Computed values

Within r2SCAN, Y3Co2In (P4/mmm) is found to have a plasma frequency ωp of 3.75 eV, an RMS Fermi velocity of 5.16 ×10⁵ m/s, an electrical resistivity times electron MFP of 19.6 ×10⁻¹⁶ Ω m², a smallest principal plasma frequency of 3.13 eV, a plasma frequency along the direction where it is highest of 4.02 eV and a product of bulk resistivity and mean free path (ρ0λ) along the optimal axis of 16.7 ×10⁻¹⁶ Ω m².
Within r2SCAN, Sr2Au4In3Sn (No. 115) is found to have a 400–700 nm absorption cross section per volume of a sphere in water in the small-particle limit of 27 μm²/μm³ and a 700–1350 nm absorption cross section per volume of a sphere in water in the small-particle limit of 4.0 μm²/μm³.